DFT results

r2SCAN meta-GGA gives Cd2MgTe3 [P3m1] a softest optical mode frequency at q = 0 (negative if unstable) of 27.52 cm-1, an average lattice thermal conductivity at 300 K of 5.538 W m⁻¹ K⁻¹, a lattice thermal conductivity perpendicular to the c axis at 300 K of 5.920 W m⁻¹ K⁻¹, a c-axis component of the lattice thermal conductivity tensor at 300 K of 4.773 W m⁻¹ K⁻¹ and an orientation-averaged phonon thermal conductivity at 300 K for isotopically pure material of 5.662 W m⁻¹ K⁻¹.
DFT (PBEsol) gives FeCoSn4 [I422] a D(E) averaged from about 0.4 eV below to about 0.4 eV above EF of 0.764 states/eV per atom, a spin polarization near EF of -32.41 %, a frequency of the highest optical mode at Γ in the computed cell of 218.9 cm-1, a largest atomic spin magnetic moment of 1.354 Bohr magnetons and an energy of mixing ΔE_mix (reference states: FeSn2 and CoSn2, both in space group I4/mcm) of 20.36 meV per atom.
PET-OMat-S (machine-learned potential) predicts that SnNi4Y2Si3 [Amm2] has a bulk modulus B of 123 GPa.
HSE12s gives fluorite-type nickel disilicide a softest optical mode frequency at q = 0 (negative if unstable) of 312.3 cm-1.
LAK gives ZnZr [P-3m1] (on the lattice of MgZr) a D(E) averaged from about 0.2 eV below to about 0.2 eV above EF of 0.666 states/eV per atom and an average band velocity magnitude at EF of 3.208 10⁵ m/s.
HSE06 hybrid DFT predicts that HgK2SiSe4 [I-42m] has a calculated E_gap of 2.73 eV.
r2SCAN meta-GGA gives SnGaAgS4 [I-4] an electron band mass of 0.25 m_e.
r2SCAN+D3(BJ) predicts that Ga2Sb2Te5Se [Cm] has a cell volume per atom of 32.4 Å^3/atom.
SevenNet-l3i5+D3(BJ) (machine-learned potential) predicts that AlInCu2Se4 [I-4] (+0.75% biaxial strain in the (001) plane) has a softest optical mode frequency at q = 0 (negative if unstable) of 50.13 cm-1.
DFT (PBEsol) gives AgCuZr [P4/nmm] a bulk modulus B of 123 GPa.
ωB97X gives CsKRb2Na4Te4 [I4mm] a calculated minimum vertical band gap of 6.797 eV.
GW (G0W0@r2SCAN) predicts that cubic germanium telluride has a calculated E_gap of 0.53 eV. Measurements on GeTe (R3m) find an optical gap of 0.8 eV (crystalline, approximate absorption edge, probably Burstein-shifted above the true gap).
r2SCAN+rVV10 predicts that Mo2VHf2 [R-3m] has a D(E) averaged from about 0.2 eV below to about 0.2 eV above EF of 1.028 states/eV per atom.
DFT (PBEsol) predicts that ZnEu [P4/mmm] has a lattice parameter along the a axis of 3.647 angstrom, a cell length c of 3.654 angstrom, a density of 7.428 g cm⁻³ and a mean nearest-neighbour distance of 3.160 angstrom.
HSEsol+SOC predicts that AlYMg [P6_3/mmc] has a D(E) averaged from about 0.2 eV below to about 0.2 eV above EF of 0.434 states/eV per atom.
DFT-LDA gives CdHg3SSe3 [R3m] a D(E) averaged from about 0.2 eV below to about 0.2 eV above EF of 0.474 states/eV per atom.